First-principles data

DFT (LDA) run on In2AlSbAs2 (P3m1), neutral Al-on-Sb antisite, 24-atom cell, from the pure elements (remark: doubtful: it includes the strain energy of another functional's geometry) finished: formation enthalpy = 1.1 eV
vdW-DF-cx run on NiO (R-3m), neutral Ni vacancy, 28-atom cell, O-rich (remark: doubtful: it includes the strain energy of another functional's geometry) finished: formation enthalpy = -1.4 eV
r2SCAN+D3(BJ)-ATM run on monoclinic Sn2Si3GeN8 (Pm, no. 6), Sn_i^{0} defect, 28-atom cell, from the pure elements finished: formation enthalpy = 3.5 eV
DFT (PBEsol) run on ZrTiO4 (Pmc21), neutral Ti vacancy, 24-atom cell, from the pure elements finished: formation enthalpy = 15.9 eV
rev-vdW-DF2 run on hexagonal chromium diselenide (P6_3/mmc, no. 194), V_Se^{0} defect, under +1% of biaxial strain in the (0001) plane, 24-atom cell, Se-rich (remark: doubtful) finished: formation enthalpy = 2.4 eV
RPBE run on hexagonal TaNb3C4 (P-6m2, no. 187), B_i^{0} defect, 32-atom cell, from the pure elements (remark: doubtful: it includes the strain energy of another functional's geometry) finished: formation enthalpy = 2.4 eV
DFT (r2SCAN) run on monoclinic HfTi2NbSi8 (Pm, no. 6), V_Si^{0} defect (site 7 of 8), 24-atom cell, from the pure elements finished: formation enthalpy = 1.0 eV
PET-OMat-S+D3(BJ) (machine-learned potential) run on BiSbTe3, Sb_Te^{0} defect (next to 4 Bi and 2 Sb) in a sheet, 20-atom cell, from the pure elements finished: formation enthalpy = 1.1 eV
DFT (r2SCAN) run on LaYP2O8 (I-4m2), neutral O vacancy (site 1 of 2), 36-atom cell, from the pure elements finished: formation enthalpy = 5.3 eV
MACE-MPA-0 (machine-learned potential) run on TiNbCN (P4/mmm), neutral N vacancy, 32-atom cell, from the pure elements finished: formation enthalpy = 2.3 eV
DFT (r2SCAN) run on WCr2P3 (P-6m2), neutral P vacancy (next to 6 Cr), 24-atom cell, from the pure elements (remark: doubtful: it includes the strain energy of another functional's geometry) finished: formation enthalpy = 2.9 eV
DFT (PBE) run on hexagonal WMo3N4 (P-6m2, no. 187), V_N^{0} defect (next to 6 Mo), 32-atom cell, from the pure elements (remark: doubtful: it includes the strain energy of another functional's geometry) finished: formation enthalpy = 1.2 eV